DFT results

PW91 gives AlN in P-6m2 (at 3 GPa) an enthalpy difference with respect to wurtzite of 806.6 meV per atom.